amorphous Si3N4, surface groups: 4.3 NH2/nm² + 4.3 NH/nm², reaction N-H* + ZrCp(NMe2)3 → N-Zr(C5H5)(NMe2)2* + HNMe2 (ZrCp(NMe2)3 = (cyclopentadienyl)tris(dimethylamido)zirconium), 1.16 nm² of surface per supercell by rev-vdW-DF2//r2SCAN+rVV10 (remark: r2SCAN+rVV10 missed its lab check on barriers; its edge-sharing tetrahedra may be unusually reactive; one patch of a glass that a learned potential made; the slab has a lower form) -> activation barrier (from the adsorbed state) 0.55 eV, transition-state energy (relative to the separated reactants) -0.42 eV
α-cristobalite SiO2(101) with 4.9 single Si-OH groups per nm², reaction O-SiH(NMe2)2* + H → O-SiH(NMe2)(NMeCH2)* + H2 (hydrogen abstraction by a radical; following O-H* + SiH(NMe2)3 → O-SiH(NMe2)2* + HNMe2; the grafted Si is bonded to one O of the surface), slab model with a 1.63 nm² lateral cell by HSE06-D3(BJ)//r2SCAN+rVV10 (remark: not checked against measurements) -> activation barrier (from the adsorbed state) 0.13 eV, transition-state energy (relative to the separated reactants) 0.17 eV, reverse barrier (from the adsorbed products) 0.51 eV, overall barrier (largest rise from any state to a later one, desorption included) 0.17 eV
pristine TiN(100), reaction Et2S → C4H9S* + H* (by C-H scission, on the surface's metal atoms; Et2S = diethyl sulfide), 1.16 nm² of surface per supercell by RPBE//r2SCAN+rVV10 (remark: r2SCAN+rVV10 missed its lab check on barriers) -> activation barrier (from the adsorbed state) 1.91 eV, transition-state energy (relative to the separated reactants) 1.97 eV
otherwise H-terminated Si(001)-(2×1) with a top layer of Ge, reaction SnH2* → Sn* + H2(g) (elimination from an adsorbed fragment; the group's H leaves with one of its own H atoms) bridging neighbouring atoms of two dimers in one row (Ge and Ge), slab model with a 2.36 nm² lateral cell by HSE06-D3(BJ)//r2SCAN+rVV10 with a ωB97M-V cluster correction (remark: not checked against measurements) -> activation barrier 1.83 eV, reverse barrier (from the adsorbed products) 1.39 eV
H-covered Si(001)-2×1, strained by +3.0% in its plane, reaction SiH4(g) + H* → SiH3* + H2(g) (exchange with a surface group; the molecule's Si atom gives one of its own H atoms to the leaving group, and takes the surface's) at a surface Si atom, 2.51 nm² cell by ωB97M-V//r2SCAN+rVV10 (remark: not checked against measurements) -> activation barrier (from the adsorbed state) 2.46 eV, transition-state energy (relative to the separated reactants) 2.17 eV, reverse barrier (from the adsorbed products) 2.28 eV, overall barrier (largest rise from any state to a later one, desorption included) 2.46 eV
bare Cu(111), reaction MoCl5 → MoCl4* + Cl* at a full inhibitor layer of acetic acid (bound by AcOH → C2H3O2* + ½ H2; 6.7 per nm²), 1.48 nm² cell by rev-vdW-DF2//r2SCAN+rVV10 (remark: not checked against measurements; the adsorbed precursor is ionized, so this holds only at about one per cell; the inhibitors move aside, over an unknown barrier) -> activation barrier (from the adsorbed state) 1.44 eV
ZrSiO4 in the amorphous state, reaction Si-O + H2O → Si-OH + H-O of one molecule with one Si-O bond, attack on Si with 4 O ligands, at one bond of length 1.64 Å selected for a low TS, leaving O attached to 1 Si and 2 Zr at 100° and 137° relative to the bond by r2SCAN+rVV10 (remark: barely checked against measurements; a learned potential made the glass; other bonds change too; probably about 0.2 eV too low, to judge by coupled cluster on molecules; the search is unsure in glasses with a metal; the highest of 2 saddles; includes the molecule's move from another atom, where it may react more easily; the attacked bond doesn't fully break) -> activation barrier (from the molecule's lowest state beside the bond) 1.20 eV
Ge(100)-(2×1) with two H per dimer, one on each dimer atom, reaction Ge-H* + PH3 → Ge-PH2* + H2, 1.28 nm² of surface per supercell by ωB97M-V//r2SCAN+rVV10 (remark: r2SCAN+rVV10 missed its lab check on barriers) -> activation barrier (from the adsorbed state) 2.62 eV, transition-state energy (relative to the separated reactants) 2.32 eV
hydroxylated (001) surface of anatase TiO2, bearing 4.7 terminal OH groups per square nanometre, reaction (O)2TiCl2* + H2O → (O)2TiCl(OH)* + HCl (co-reactant's ligand exchange; following O-H* + TiCl4 → O-TiCl3* + HCl and then O-H* + O-TiCl3* → (O)2TiCl2* + HCl; the grafted Ti is bonded to two O of the surface), slab model with a 1.28 nm² lateral cell by RPBE//r2SCAN+rVV10 (remark: r2SCAN+rVV10 missed its lab check on barriers) -> activation barrier (from the adsorbed state) 0.41 eV, transition-state energy (relative to the separated reactants) 0.23 eV, reverse barrier (from the adsorbed products) 0.18 eV, overall barrier (largest rise from any state to a later one, desorption included) 0.41 eV
OH-covered a-HfO2 with 6.7 OH nm⁻², reaction O-H* + SiMe3(NMe2) → O-SiMe3* + HNMe2 (first ligand exchange), slab model with a 1.19 nm² lateral cell by r2SCAN+rVV10 (remark: this method missed its lab check on barriers; one patch of a glass that a learned potential made; the saddle covers only part of the step) -> activation barrier (from the adsorbed state) 0.95 eV, transition-state energy (relative to the separated reactants) -0.17 eV, reverse barrier (from the adsorbed products) 1.31 eV, overall barrier (largest rise from any state to a later one, desorption included) 0.95 eV
Nb2O5 in the amorphous state, reaction Nb-O + H2O → Nb-OH + H-O of one molecule with one Nb-O bond, attack at Nb 5-fold coordinated by O, leaving O 2-fold coordinated by Nb with a 110° bond angle, one 1.86 Å bond chosen for low TS and product energies by r2SCAN on r2SCAN+rVV10 geometries (remark: barely checked against measurements; a learned potential made the glass; other bonds change too; probably about 0.2 eV too low, to judge by coupled cluster on molecules; the search is unsure in glasses with a metal; the attacked bond doesn't fully break) -> activation barrier (from the molecule's lowest state beside the bond) 0.72 eV
amorphous Al2O3 with 7.2 OH per nm², reaction C4H7O2* + H* → nPrCOOH at a full inhibitor layer of butanoic acid (bound by nPrCOOH + OH* → C4H7O2* + H2O; 4.5 per nm²), 1.11 nm² cell by HSE06-D3(BJ)//r2SCAN+rVV10 (remark: r2SCAN+rVV10 missed its lab check on layers' densities and losses; one patch of a glass that a learned potential made; the slab has a lower form) -> activation barrier 1.28 eV, reaction energy (to the adsorbed products) 0.99 eV